Simulation summary

1. hydrogenated amorphous silicon carbonitride (SiCN:H) with 21% H (modelled as Si46N32C26H28), one CH4 molecule, at one cell's lowest site, centred 2.19 Å from the nearest atom of the undisturbed glass, closest contact H to H 2.01 Å: r2SCAN on r2SCAN+rVV10 geometries (remark: not checked against measurements; the glass is a bond-switching model; for the intact gas, which may also react with the glass) gas insertion energy E_ins (w.r.t. the free gas, negative for binding) -0.07 eV
2. the gas-phase dissociative electron attachment e⁻ + GeCl3(OCH2CF3) → GeCl2(OCH2CF3) + Cl⁻: r2SCAN-D4//ωB97X-D3(BJ) (remark: not checked against measurements) thermochemical threshold Eth(0 K) 0.13 eV
3. polar orthorhombic (Pca21) Hf0.5Zr0.5O2 with Gd on 6.25% of the cation sites and compensating vacancies on 1.56% of the O sites, clamped to the polar phase's (111) plane at -2% biaxial strain, in its own lowest orientation, one quasi-random Hf15Zr15Gd2O63 cell: PBEsol (remark: not checked against measurements) energy relative to the polar orthorhombic Pca2_1 film -0.6 meV per formula unit
4. amorphous Si2N2O with 1.7 NH2, 3.4 OH and 3.4 NH per nm², C atom (in C5HF6O2, which has no bond to the surface; bonded to H and 2 C) of reacted hexafluoroacetylacetone (enol) (split into C5HF6O2 (with no bond to the surface) and H (on N)), coverage 0.85 per nm²: r2SCAN on r2SCAN+rVV10 geometries (remark: one small patch, and a learned potential made the glass; the surface is metastable, as it has a lower form; other products may be lower) Bader effective charge of carbon in the ground state 0.06 e, net Bader charge of the core-ionized carbon atom, core-hole charge included -1.23 e, screening electrons gained by the adsorbate with the core hole (Bader count, which overstates charge transfer) 0.08
5. w-ZnO:Cd with Cd at 33.3% of cation sites, zero stress, one Zn32Cd16O48 SQS supercell, coherent switching path through the planar layered-hexagonal structure: PBEsol (remark: not checked against measurements) ferroelectric switching barrier 99.6 meV per formula unit, E_reversed − E_initial (dopants fixed in place) 0.1 meV per formula unit, ½ΔP on switching, c-axis component 78.2 μC/cm2
6. loss of Cl⁻ from the loosely bound GaCl3(AsH3)⁻ complex to give GaCl2(AsH3) in the gas phase: ωB97M-V//ωB97X-D3(BJ) (remark: not checked against measurements) fragmentation energy at 0 K 2.29 eV
7. otherwise clean Si(001)-2×1, reaction SiH3* → SiH2* + H* (decomposition of an adsorbed fragment; the group's H moves to a surface Si atom that is bonded to its site, and its Si atom bonds to a surface Si atom that is bonded to its site) at neighbouring atoms of two dimers in one row (Si-SiH3 and Si-H), 2.36 nm² cell: r2SCAN+rVV10 (remark: a state with two lone dangling bonds may have a lower, spin-polarized form) length of the newly formed H-Si bond in the product 1.50 Å, new Si-Si bond length in the product 2.34 Å
8. gaseous GeF3(PMe3), name: trifluoro(trimethylphosphine)germanium: ωB97M-V//ωB97X-D3(BJ) (remark: not checked against measurements) adiabatic ionisation energy (cation relaxes to weakly associated fragments) 5.09 eV
9. amorphous In-Ga-Zn oxide (In:Ga:Zn = 3:1:1), O atom (bonded to 4 In; 3.37 Å from the defect) at an O vacancy (charge +2; the missing O was bonded to 4 In; nearest metals In at 2.4 Å, Ga at 2.4 Å, In at 2.6 Å, In at 2.7 Å and In at 2.7 Å): r²SCAN (remark: such values missed their lab check; a learned potential made the glass; the structure isn't a minimum in HSE06) C_Q(¹⁷O) -2.69 MHz, η (EFG) 0.38
10. H/h-BN (one atom on a pristine free-standing monolayer): RPBE-D3(0) on r2SCAN+rVV10 geometries (remark: r2SCAN+rVV10 missed the one such barrier measured; bonds of the sheet break open; partly strain, at r2SCAN+rVV10's lattice constant) saddle-point energy for passage through the sheet relative to the isolated atom 2.78 eV, energy relative to ½ H2 (at the transition state for passing through) 5.06 eV
11. TiN(111) covered by 2/3 ML O + 1/3 ML OH, both on the N sites that continue the bulk lattice, N atom (bonded to 2 H, and to Ti of the surface) of intact adsorbed NH2, surface coverage 1.08 nm⁻²: r2SCAN ΔSCF on r2SCAN+rVV10 geometries (remark: its lab check passed, but had no case like this; an idealized termination; at best metastable, as a reacted form is lower; a bond of the surface opens) initial-state contribution to the N 1s core-level shift relative to the substrate peak 0.05 eV
12. otherwise H-covered Ge(001)-2×1, strained by −3.0% in its plane, reaction Cl* + H* → HCl(g) (recombinative desorption) at the two atoms of one dimer (Ge-Cl and Ge-H), 2.41 nm² cell: rev-vdW-DF2//r2SCAN+rVV10 (remark: r2SCAN+rVV10 missed its lab check on barriers) activation energy Ea 1.48 eV, Eb,rev referenced to the adsorbed products 0.05 eV, effective energy barrier including the desorption step (largest climb from any state to any later state) 1.67 eV
13. OH-terminated α-cristobalite SiO2(101) with 4.9 single Si-OH groups per nm², band of the symmetric C-H stretch of CH3 bonded to N (2 modes per cell) at the reacting site after the step O-H* + Mo(NtBu)2(NMe2)2 → O-Mo(NtBu)2(NMe2)* + HNMe2, cell area 1.6 nm²: r2SCAN+rVV10 (remark: the product may have lower forms) avg. bond length (stretching bonds) 1.099 Å, Cartesian force constant of the bonded pair projected onto the bond axis 28.2 eV/Å²
14. ZrO2:(Y,Nb) in the polar Pca2₁ phase, on 6.25% and 6.25% of cation sites respectively, Zr28Y2Nb2O64 SQS (one configuration), (001) film, in-plane strain +2% biaxial, single domain, long axis labelled 1, polarization axis labelled 3 with its sense taken from the fluorite parent: LDA (remark: not checked against measurements) effective piezoelectric coefficient d33,f of a clamped film along the film normal -7.37 pm/V
15. gas-phase reaction GaH2(OMe) → GaH3 + HCHO: transition-state theory on ωB97M-V//PBE0-D3(BJ) (remark: not checked against measurements; the saddle lies below the separated products) log10 of the high-pressure-limit unimolecular rate constant k∞ in s⁻¹ at 200 °C -2.9, log10 of the high-pressure-limit unimolecular rate constant k∞ in s⁻¹ at 300 °C -0.1, log10 of the high-pressure-limit unimolecular rate constant k∞ in s⁻¹ at 400 °C 1.9
16. Ge(100)-(2×1), with one H on each dimer atom versus amorphous SiO2 with 4.1 OH per nm², initial uptake of GeCl4 with no inhibitor, precursor at 10 Pa: transition-state theory on HSE06-D3(BJ)//r2SCAN+rVV10 (no better than guessing on published processes) (remark: r2SCAN+rVV10 missed its lab check on sticking probabilities; first steps on ideal surfaces, not a film's selectivity; one patch of a glass that a learned potential made; the limits are for a further step that takes 1 s or no time; the reference surface relaxed to a lower form; the slab has a lower form; this approach missed its lab check on selectivity; uptake on H-terminated Ge is rough; uptake on SiO2 may be too high) lower bound for the base-10 logarithm of the ratio of uptake rates on H-passivated Ge versus SiO2 at 400 °C -2.2, lower bound for the base-10 logarithm of the ratio of uptake rates on H-passivated Ge versus SiO2 at 500 °C -3.4, lower bound for the base-10 logarithm of the ratio of uptake rates on H-passivated Ge versus SiO2 at 600 °C -4.3, upper-bound log10 relative uptake rate on H-passivated Ge with respect to SiO2 at 400 °C -0.9, upper-bound log10 relative uptake rate on H-passivated Ge with respect to SiO2 at 500 °C -0.6, upper-bound log10 relative uptake rate on H-passivated Ge with respect to SiO2 at 600 °C -0.4
17. gas-phase ion-pair formation e⁻ + TiCp(OH)3 → Ti(OH)3⁺ + Cp⁻ + e⁻: PBE0-D3(BJ)//ωB97X-D3(BJ) (remark: not checked against measurements) thermochemical threshold Eth(0 K) 8.48 eV
18. TiSi2 in Fddd, freestanding 0.62-nm-thick (010)-oriented thin film, a < b < c, 9 atomic layers thick, both surfaces Si-terminated and cut 0.72 Å above the next Ti layer, ordered Cl adlayer of 4.9 atoms/nm² on the top surface, transport along [10-1] at 300 K: RPBE on rescaled r2SCAN geometries (remark: not checked against measurements) ballistic conductance per unit width at E − EF = -0.2 eV 3.12 G₀/nm, ballistic conductance per unit width at E − EF = -0.1 eV 2.82 G₀/nm, ballistic conductance per unit width at E − EF = +0.1 eV 3.03 G₀/nm, ballistic conductance per unit width at E − EF = +0.2 eV 3.67 G₀/nm
19. isolated neutral N–K diatomic system, lowest state found, E_int/Vnn, with Vnn the nuclear repulsion energy: scalar-relativistic r2SCAN (remark: not checked against measurements) screening function Φ(R = 1.4 Å) 0.00303, screening function Φ(R = 1.5 Å) 0.00233, screening function Φ(R = 1.6 Å) 0.00185, screening function Φ(R = 1.8 Å) 0.000456, screening function Φ(R = 2 Å) -0.000622, screening function Φ(R = 2.2 Å) -0.00115
20. oxygen vacancy near the interface of silicon (001) with Si4O5N2, 2.7 Å from interface 2 in a-Si4O5N2, coordinated by 2 Si: HISS (remark: one site in one model; shallow levels aren't counted) stable charge state throughout the Si band gap 0.00 e
21. the reaction CH3CH(CH3)NC(CH3)NC(CH2)CH2* → CH3CH(CH2)NC(CH3)NC(CH2)CH2* + H* on Cu(111): RPBE//rev-vdW-DF2 transition-state energy relative to the adsorbed reactant 1.55 eV
22. In-Ga-Zn oxide (amorphous, 2:2:1 metal atomic ratio), O atom (bonded to 3 Ga; 3.14 Å from the defect) at interstitial H (charge +1; as a hydroxyl; nearest metals Ga at 2.5 Å, In at 2.7 Å, Ga at 2.8 Å, Zn at 2.8 Å and In at 2.9 Å): LAK on r2SCAN geometries (remark: such values missed their lab check; a learned potential made the glass) C_Q(¹⁷O) 5.23 MHz
23. isolated neutral Al–Br diatomic system, for the lowest state found, signed by the polarity of the bromine end: scalar-relativistic r2SCAN dipole moment at a separation of 0.5 Å 2.72 D, dipole moment at a separation of 0.6 Å 2.17 D, dipole moment at a separation of 0.7 Å 2.67 D, dipole moment at a separation of 0.8 Å 2.98 D, dipole moment at a separation of 0.9 Å 3.03 D, dipole moment at a separation of 1 Å 2.96 D
24. rock salt-type Al0.67Sc0.33N:B (4.17% of cations), stress-free, Al30Sc16B2N48 SQS supercell, one configuration: r2SCAN+rVV10 (remark: this method missed its lab check) energy relative to the wurtzite-type (B4) structure 112.0 meV per formula unit